Compound; Space group; System; Method; Remark; Result
clean Cu2O(111) with adsorbed CHF3; -; molecular adsorption, coverage 0.81 nm⁻²; RPBE-D3//r2SCAN+rVV10; "not checked against measurements; the surface is metastable, as it has a lower form"; adsorption energy E_ads (negative = exothermic) -0.27 eV
interstitial hydrogen in low-density amorphous InGaZnO4 (4.75 g/cm³); -; -; HSE06; "a learned potential made the glass; not checked against measurements; the RPA puts such levels lower in energy"; standard deviation over sites of the (+1/-1) transition level (only hydride configurations counted for charge -1) 0.18 eV
Nb5Ge3; I4/mcm; r2SCAN structure; LAK + Boltzmann transport with a constant mean free path; not checked against measurements; "relative resistivity change in a transverse magnetic field (orbital effect, averaged over three axes, B times mean free path of 100 T nm) 4.6 %; relative resistivity change in a transverse magnetic field (orbital effect, averaged over three axes, B times mean free path of 1000 T nm) 72 %; relative resistivity change from orbital motion in a longitudinal magnetic field, averaged over three axes at Bℓ = 100 T nm 1.8 %; relative resistivity change from orbital motion in a longitudinal magnetic field, averaged over three axes at Bℓ = 1000 T nm 24 %"
α-Al2O3; -; Ge(Al)–H(i) complex, charge -2, atom: O with 3 Al at 1.80 to 1.91 Å and 1 Ge at 2.04 Å, 2.0 Å from the defect; HSE06 ΔSCF on r2SCAN geometries; such values missed their lab check; change in oxygen 1s binding energy from its perfect-crystal value -1.60 eV
O interstitial in 2:1:1 (In:Ga:Zn) amorphous In-Ga-Zn oxide; -; at a site where it rests at charge 0 as a peroxide ion, with O bonded to Ga at 1.87 Å, In at 2.22 Å, and O bonded to Zn at 2.12 Å, In at 2.13 Å, In at 2.50 Å, Fermi level at the conduction band minimum, against ½O2; HSE06; "a learned potential made the glass; not checked against measurements, and a related check on crystals missed; one site in one model; includes a lasting rearrangement of the glass"; formation energy of the defect in the -2 charge state -0.70 eV
amorphous HfO2 with 6.7 OH per 100 Å² of surface; -; "tetrakis(dimethylamido)hafnium adsorbed on a full inhibitor layer of methanesulfonic acid (bound by MeSO3H + OH* → CH3SO3* + H2O; 4.2 per nm²), less one molecule per cell,, supercell area 1.19 nm², p_gas = 10 Pa"; transition-state theory on rev-vdW-DF2//r2SCAN+rVV10; "not checked against measurements; one patch of a glass that a learned potential made; the reference layer relaxed to a lower form; with estimated vibrations"; log10 of the equilibrium fractional coverage of the molecular (non-dissociated) precursor state at 250 °C, ignoring its reactions -9.0
step in which adsorbed CH2CHCCH2 and adsorbed O react to give adsorbed CH2CHCCH and adsorbed OH on Mo(110); -; -; rev-vdW-DF2; not checked against measurements; ΔE_rxn (species adsorbed separately) 0.39 eV
single Zr vacancy in amorphous ZrB2; -; avg. over sites; PBEsol on r2SCAN geometries; "not checked against measurements; a learned potential made the glass; sites were chosen for an easy hop of the host's atom"; vacancy formation energy relative to bulk Zr 4.53 eV
the reaction cyclo[C(CHCH3)CHCHCHCH]* → cyclo[C(CHCH2)CHCHCHCH]* + H* on Ru(0001); -; -; rev-vdW-DF2; not checked against measurements; ΔE_rxn (species adsorbed separately) -0.41 eV
wurtzite-structure GaN with an overall cation-site Sc fraction of 41.7% and the dopants placed only in every other basal plane; -; homogeneous ferroelectric switching via the layered hexagonal (h-BN-like) state, Ga28Sc20N48 supercell, zero external stress; r2SCAN; -; spontaneous polarisation along c, taken as half the switched charge 113.5 μC/cm2
gas-phase reaction GeMe3(OMe) → GeMe2(OMe) + Me; -; -; a collision-limit estimate on r2SCAN-D4//PBE0-D3(BJ); not checked against measurements; "upper limit of log10 k∞ (k∞ in s⁻¹) at 200 °C -15.0; upper limit of log10 k∞ (k∞ in s⁻¹) at 300 °C -9.2; upper limit of log10 k∞ (k∞ in s⁻¹) at 400 °C -5.0"
O_i in a-Ga2O3; -; at the position where it settles into a peroxide moiety at charge 0, one O bridging Ga atoms at 1.95 and 2.01 Å, the other bridging Ga atoms at 2.02 and 2.13 Å; HSE06; "a learned potential made the glass; not checked against measurements, and a related check on crystals missed; the RPA puts such levels lower in energy; one site in one model"; (0/2-) CTL below the CBM 1.48 eV
InSb; F-43m; Sb-site Se at the (111) ISF, charge state +1; PBEsol on rescaled r2SCAN geometries (VASP); "not checked against measurements; uncertain by about 0.005 eV from the potential step across the fault"; dopant segregation energy at the site closest to the fault plane, taken from the side of the polar fault with the lower dopant energy, negative values meaning segregation is favored -0.018 eV
amorphous InGaZnO_x (In/Ga/Zn molar ratio 5/1/6); -; O atom (bonded to 2 In and 2 Zn at 2.01 to 2.17 Å), defect-free quenched configuration #1; r2SCAN; "such values missed their lab check; a learned potential made the glass"; "nuclear quadrupole coupling constant C_Q of ¹⁷O 2.82 MHz; EFG asymmetry parameter η 0.13"
amorphous Ga-Zn mixed oxide with a molar Ga-to-Zn ratio of 1:2; -; "O atom (bonded to 1 Ga and 3 Zn; 3.71 Å from the defect) at an O vacancy holding two H (charge +2; as one H on metal and a hydroxyl; the missing O was bonded to 2 Ga and 1 Zn; nearest metals Ga at 1.8 Å, Ga at 1.9 Å, Zn at 2.3 Å, Zn at 2.7 Å and Zn at 3.6 Å)"; r2SCAN; "not checked against measurements; a learned potential made the glass; without the cell's charged background, about 0.2 eV higher per unit of positive charge; with the core hole its sign may differ"; "O 1s XPS binding energy shift (initial-state approximation) referenced to the mean of all O sites in the defect-free film 0.72 eV; initial-state O 1s core-level binding energy shift relative to the same atom in the defect-free structure 0.22 eV"
4H-SiC; P63mc; F(i)–F(i) complex, ground-state configuration in each charge state; DD-r2SCAN; "the pair may not be bound; not checked against measurements"; "(0/2-) CTL above the VBM 2.12 eV; pressure coefficient of the (0/-2) transition level relative to the valence band maximum 3 meV/GPa; pressure dependence of the (0/-2) level depth below EC, d(EC − ET)/dP 0 meV/GPa"
Si(110) with a full top-site H termination (one H per top Si atom) after adsorbing 2.4 HF per nm²; -; removal of one surface atom as SiF2(g), surface unit cell of 1.25 nm²; r2SCAN+rVV10; "not checked against measurements; a rebuilt layer, which a real surface needn't reach; an upper bound"; energy required for removal at the least strongly held site found, any ligands being taken from the surface 2.03 eV
bare Co(0001) surface; -; "surface Co atom (bonded to 9 Co, and to O of the adsorbate; 0.1 Å above the adsorbate-free surface's top heavy atom; one of 2 alike) beside intact adsorbed acetylacetone (enol), surface coverage 1.19 nm⁻²"; RPBE ΔSCF on r2SCAN+rVV10 geometries; "its lab check passed, but had no case like this; its calibration, in a metal, may not carry over; about the mean of a spin-split line"; Co 2p3/2 core-level binding energy (CLBE, Fermi-level reference, aligned to one measured peak) 778.09 eV
wurtzite AlN with 4.17% Be on the cation sublattice and 4.17% O on the anion sublattice; -; fully relaxed, single Al46Be2N46O2 SQS; r2SCAN+rVV10; not checked against measurements; "lattice constant a 3.097 Å; unit-cell edge c 4.950 Å"
amorphous Si3N4 surface with 4.3 NH2 nm⁻² and 4.3 NH nm⁻²; -; "reaction N-H* + Ru(EtCp)2 → N-Ru(EtCp)* + EtCpH (Ru(EtCp)2 = bis(ethylcyclopentadienyl)ruthenium) at a full inhibitor layer of acetic acid (bound by AcOH + NH2* → C2H3O2* + NH3; 4.3 per nm²), less one molecule per cell,, 1.16 nm² surface unit cell"; optB88-vdW//r2SCAN+rVV10; "not checked against measurements; a spectator ligand has slipped on or left its metal; an unconfirmed saddle; its edge-sharing tetrahedra may be unusually reactive; one patch of a glass that a learned potential made; the slab has a lower form"; "transition-state energy referenced to the reactants at infinite separation 1.85 eV; activation barrier relative to the adsorbed state 3.00 eV; ΔETS = ETS(with inhibitor) − ETS(without inhibitor), best site on each surface 0.56 eV"
oxidative addition RhCl(CO)2(g) + SiH2Cl2(g) → RhH(SiHCl2)Cl(CO)2(g); -; -; collision-limit rate theory on CCSD(T)//ωB97X-D3(BJ); "the same calculation in ωB97M-V missed its lab check on rates; no saddle was found, and the real rate may be far lower; may be far slower at low pressure"; "log10 of an upper bound on the high-pressure-limit rate coefficient in cm³ molecule⁻¹ s⁻¹ at 100 °C -9.6; log10 of an upper bound on the high-pressure-limit rate coefficient in cm³ molecule⁻¹ s⁻¹ at 200 °C -9.5; log10 of an upper bound on the high-pressure-limit rate coefficient in cm³ molecule⁻¹ s⁻¹ at 300 °C -9.5; log10 of an upper bound on the high-pressure-limit rate coefficient in cm³ molecule⁻¹ s⁻¹ at 400 °C -9.4"
clean TiN (100) facet; -; "HfCl4 adsorbed on a full inhibitor layer of 3-hexyne (bound by hexyne → C6H9* + ½ H2; 2.8 per nm²), less one molecule per cell,, 1.78 nm² surface unit cell"; r2SCAN+rVV10; -; "minimum Cl(molecule)–Ti(surface) distance 2.51 Å; minimum Hf(molecule)–N(surface) distance 2.18 Å; precursor Hf height above the top non-hydrogen atom of the undisturbed layer -2.3 Å; Bader net charge of the adsorbate -0.51 e"
H scission step AlH2(N(CH3)3)* → AlH(N(CH3)3)* + H* on the Al/Ir termination of IrAl(110); -; -; RPBE//rev-vdW-DF2; "this method puts whole depositions too far uphill; a bond is so stretched that an adsorbate may be little more than its pieces"; ΔE_rxn (species adsorbed separately) -0.17 eV
ethylenediamine-assisted reaction Ge(SiH3)(OH)2-SiH3 + H2O (aq, Ge-Si cleavage, SiGe cluster model); -; with 3 extra explicit water molecules and 1 M etchant, via an associative route; ωB97M-V/C-PCM//B3LYP-D4; "this method missed its lab check; the change with temperature is unreliable; ωB97M-V's barriers for Ge and SiGe are far above those from measured etch rates"; log10 of the reaction rate per bond in 1/s from the Eyring equation at 80 °C with 1 M etchant -2.3
the gas-phase dissociative ionization e⁻ + NiHCl → NiH⁺ + Cl + 2 e⁻; -; -; CCSD(T)//ωB97X-D3(BJ); not checked against measurements; thermochemical threshold Eth(0 K) 11.97 eV
gaseous ZrI⁻; -; triplet, anion of: zirconium monoiodide; ωB97X-D3(BJ); -; "Zr partial atomic charge (Hirshfeld) -0.57 e; I partial atomic charge (Hirshfeld) -0.43 e; Hirshfeld ρs(Zr) 1.93; Hirshfeld ρs(I) 0.07"
gas-phase ion-pair formation e⁻ + ZrCl2(OMe) → ZrCl2⁻ + OCH3⁺ (rearranged) + e⁻; -; -; CCSD(T)//ωB97X-D3(BJ); not checked against measurements; thermochemical threshold Eth(0 K) 10.97 eV
SiO2/GaN stack with interfaces on the polar GaN faces; -; "Ga atom (bonded to 3 N at 1.87 to 1.89 Å; 2.3 Å from the defect's centre; 1.0 Å into the GaN from the interface at the Ga face (0001) of GaN) at an O vacancy (charge +2; 1.2 Å into the amorphous SiO2 from the interface at the Ga face (0001) of GaN) in a stack"; HSE06 ΔSCF; "atoms' shifts narrowly missed their lab check; one small model of the interface; atoms move off their sites"; change in the same atom's Ga 2p binding energy on introducing the defect 1.73 eV
amorphous In-Ga-Zn oxide (In:Ga:Zn = 4:2:3); -; "In atom (neighbours O at 2.07, 2.08, 2.10 and 2.13 Å; nearest metal Ga at 3.12 Å; 2.49 Å from the defect) at interstitial H (charge +1; as a hydroxyl; nearest metals Zn at 2.4 Å, In at 2.5 Å, Zn at 2.5 Å, In at 2.6 Å and In at 2.6 Å)"; r2SCAN ΔSCF; "not checked against measurements; a learned potential made the glass; without the cell's charged background, about 0.2 eV higher per unit of positive charge"; In 3d binding energy relative to the average for indium in the defect-free film 0.37 eV
tetragonal (P42/nmc) HfO2 with Si on 6.25% of the cation sites and uncompensated vacancies on 3.12% of the O sites; -; stress-free, one quasi-random Hf30Si2O62 cell; LDA; the same calculation in r2SCAN+rVV10 missed its lab check; energy referenced to the polar Pca21 structure 11.4 meV per formula unit
monoclinic ZrO2; -; O(i), charge -1, spin 1/2, about C1 symmetry, nucleus: Zr with 8 O at 2.06 to 2.37 Å, 2.36 Å from the atom with the most spin; r2SCAN on HSE06 geometries; "this charge is never the stable one; the isotropic part lacks core polarization; in a test radical the isotropic part was over 25% off the all-electron value"; b(⁹¹Zr) (axial hf coupling, A∥ = a + 2b) -0.40 MHz
subsurface P interstitial in Rh(110); -; 1.6 phosphorus atoms per nm², in the most stable of the sites lying 2.15 to 4.3 Å under the surface; rev-vdW-DF2; metastable, as a structure with a displaced host atom lies lower; "Δz of P from the topmost clean-surface atoms (positive outward) -3.78 Å; nearest-neighbor P–Rh distance 2.15 Å; QTAIM charge of P 0.58 e"